## Al4 As4 Se1 Zn1 in R3m, #160
HSE06 + spin-orbit coupling results
Seebeck coefficient S of the undoped material at 900 K: -549 μV/K

## Cu2Te2Se5 in C2/m
r2SCAN + spin-orbit coupling results
remark: The undoped crystal's own electrons and holes change the coefficient by 10 μV/K or more up to 10²¹ per cm³ at 300 K, up to 10²¹ at 600 K and up to 10²¹ at 900 K, and the second set's often at heavier doping and lower temperature too. Those values hang on the overlap, and on giving electrons and holes the same relaxation time. r2SCAN can close a real gap
Seebeck coefficient S of the undoped material at 600 K: 13 μV/K

## GeSbS in Pnna
HSE06 + spin-orbit coupling results
Seebeck coefficient S of the undoped material at 900 K: -710 μV/K

## B₂Ir₂Zn in No. 139
HSE06 + spin-orbit coupling results
Seebeck coefficient along a at zero doping and T = 300 K: 18 μV/K
Seebeck coefficient along a at zero doping and T = 600 K: 25 μV/K
Seebeck coefficient along a at zero doping and T = 900 K: 25 μV/K
intrinsic Seebeck coefficient along the c axis at 300 K: -20 μV/K
intrinsic Seebeck coefficient along the c axis at 600 K: -74 μV/K
intrinsic Seebeck coefficient along the c axis at 900 K: -124 μV/K

## BiTeSe3 in P21/m
HSE06 + spin-orbit coupling results
Seebeck coefficient S of the undoped material at 300 K: 1 μV/K
Seebeck coefficient S of the undoped material at 600 K: 1 μV/K
Seebeck coefficient S of the undoped material at 900 K: -2 μV/K

## grumiplucite (Bi$_2$HgS$_4$) in C2/m, #12
HSE06 + spin-orbit coupling results
undoped Seebeck coefficient along the best-conducting direction at 600 K: -480 μV/K
Seebeck coefficient α without doping (second most conductive axis, T = 600 K): -958 μV/K
Seebeck coeff. (intrinsic, 3rd most conductive direction, 600 K): 140 μV/K
Seebeck coeff. (intrinsic, 3rd most conductive direction, 900 K): 24 μV/K

## ThAs$_2$ (thorium arsenide) in Pnma, #62
HSE06 + spin-orbit coupling results
Seebeck coefficient along a at zero doping and T = 600 K: 7 μV/K

## LaNb$_7$O$_{12}$ (lanthanum niobium oxide) in P2$_1$/c, #14
r2SCAN + spin-orbit coupling results
remark: The undoped crystal's own electrons and holes change the coefficient by 10 μV/K or more up to 10¹⁹ per cm³ at 600 K and up to 10²⁰ at 900 K, and the second set's often at heavier doping and lower temperature too. Those values hang on the gap, and on giving electrons and holes the same relaxation time. r2SCAN usually makes a gap too narrow
Seebeck coefficient S of the undoped material at 600 K: 19 μV/K

## Br2 Mo1 O2 in Cc, #9
HSE06 + spin-orbit coupling results
Seebeck coefficient S of the undoped material at 900 K: -10 μV/K

## ScRhSi$_2$ (scandium rhodium silicide) in Pnma, #62
HSE06 + spin-orbit coupling results
Seebeck coefficient along a at zero doping and T = 300 K: -7 μV/K
Seebeck coefficient along a at zero doping and T = 900 K: -7 μV/K
thermopower S (undoped, b direction, 300 K): 5 μV/K

## InSbTe2 in R3m
r2SCAN + spin-orbit coupling results
remark: The undoped crystal's own electrons and holes change the coefficient by 10 μV/K or more up to 10²⁰ per cm³ at 300 K, up to 10²⁰ at 600 K and up to 10²⁰ at 900 K, and the second set's often at heavier doping and lower temperature too. Those values hang on the overlap, and on giving electrons and holes the same relaxation time. r2SCAN can close a real gap. HSE06 gives these bands no gap
Seebeck coefficient S of the undoped material at 900 K: 1 μV/K

## perovskite SrTaO$_2$N
HSE06 + spin-orbit coupling results
Seebeck coefficient S of the undoped material at 900 K: -78 μV/K